DFT results

MnSn$_3$(PO$_4$)$_4$ in #6 by r2SCAN+U => mean atomic spin moment of manganese including its induced spin density 5 μ_B